bulk solid GaF3 (space group R-3c), etch reaction GaF3(s) + 3 Hhfac(g) → Ga(hfac)3(g) + 3 HF(g)
functional: ωB97M-V//r2SCAN+rVV10
remark: only r2SCAN+rVV10 has a lab check's verdict
overall reaction energy per atom removed: 1.15 eV

amorphous Si3N4 with 4.3 NH2 and 4.3 NH per nm², carrying the product of RuO4 → RuO4* (with new covalent bonds), reaction RuO2(μ-O)2* + H2 → RuHO(OH)(μ-O)2*, 1.16 nm² cell, gas at 10 Pa
functional: transition-state theory on optB88-vdW//r2SCAN+rVV10
remark: not checked against measurements; a spin crossing wasn't calculated; its edge-sharing tetrahedra may be unusually reactive; its electronic state is in doubt; one patch of a glass that a learned potential made; the precursor's own reaction is doubtful; the slab has a lower form; with estimated vibrations
log10 of the forward rate constant from the adsorbed state (s⁻¹) at 250 °C: 1.0

amorphous In-Ga-Zn-O (In:Ga:Zn = 3:1:2), O atom (neighbours In at 2.14 Å (which has 6 O), In at 2.17 Å (4 O), Zn at 2.20 Å (5 O), In at 2.21 Å (6 O); 3.76 Å from the defect) at an O vacancy holding one H (charge 0; as H on metal; the missing O was bonded to 3 In and 1 Ga; nearest metals In at 2.0 Å, Ga at 2.1 Å, In at 2.2 Å, In at 2.3 Å and Zn at 3.2 Å)
functional: HSE06 on r2SCAN geometries
remark: a learned potential made the glass; it may ionize in a larger cell; this form is never the stable one in HSE06
s-orbital spin population in the atom's PAW sphere: 0.005 electrons
p component of the local spin magnetization in the PAW sphere: 0.049 electrons

interstitial chlorine in amorphous indium zinc oxide (In:Zn = 1:2), Fermi level at the conduction band minimum, against ½Cl2
functional: DD-PBE0
remark: a learned potential made the glass; not checked against measurements
root-mean-square deviation of the formation energy from its site average, charge -1: 0.26 eV

the gas-phase dissociative ionization e⁻ + AlH2(NMe3) → AlH2 + NMe3⁺ + 2 e⁻
functional: B2GP-PLYP-D3(BJ)//ωB97X-D3(BJ)
remark: not checked against measurements
thermodynamic threshold (T = 0 K): 8.89 eV

ScF3(100) slab at its fivefold-coordinated site, reaction Sc(OCH3)* + 2 F* → Sc vacancy + ScF2(OCH3)(g) at a top Sc atom (originally bonded to 5 F), 1.62 nm² cell
functional: rev-vdW-DF2//r2SCAN+rVV10
remark: not checked against measurements; the vacancy's form may be peculiar to r2SCAN+rVV10
E_des of the etch product: 5.17 eV

low quartz (SiO2), tin–fluorine defect pair (Sn_Si–F_i), charge 0, spin 1/2, about C1 symmetry, nucleus: Sn with 4 O at 1.90 to 2.07 Å and 1 F at 2.02 Å, part of the defect, 2.07 Å from the atom with the most spin
functional: HSE
remark: HSE06, which gave the structure, may spread the hole too far
spin density integrated over the atom's Voronoi cell: -0.010 electrons
s-orbital spin population in the atom's PAW sphere: -0.005 electrons
integrated p spin density inside the atomic PAW sphere: -0.009 electrons
d-orbital spin population in the atom's PAW sphere: -0.003 electrons

V3CP (space group #63), r2SCAN structure, axes a < c < b
functional: LAK + Boltzmann transport with a constant mean free path
remark: the same calculation in r2SCAN missed its lab check; so anisotropic that a polycrystal's value can lie far from the mean
effective carrier density derived from the magnitude of the averaged Hall coefficient at 295 K: 2.98 ×10²² cm⁻³
μ_H/λ at 295 K (mean free path λ in nm): 1.82 cm²/(V s)